Computed values

Pb(001) bonded to Ti-ended tetragonal perovskite-type PbTiO3(100) by r2SCAN+rVV10 (remark: this method failed a lab check: a work of adhesion's change between two substrates) → work of separation W_sep 0.49 J/m2, work of adhesion Wad (at most 2γ_metal) 0.49 J/m2, equilibrium wetting angle θeq 88 °
tetragonal AlInAs2(100) [zincblende (110)]/tetragonal NaMgAs(001) stack by r2SCAN+rVV10 → work of separation W_sep 0.35 J/m2, minimum distance across the interface d_min 2.93 Å, interface dipole potential step ΔV 1.48 eV
hexagonal WS2(0001)/monoclinic SrAl4O7(110) stack by r2SCAN+rVV10 → work of separation W_sep 0.42 J/m2, minimum distance across the interface d_min 2.58 Å, interface dipole potential step ΔV -0.27 eV
hexagonal La(0001)/hexagonal Ti2AlC(0001) stack by r2SCAN+rVV10 → work of separation W_sep 2.74 J/m2, minimum distance across the interface d_min 3.02 Å, contact potential difference Φ(film) − Φ(substrate) -1.43 eV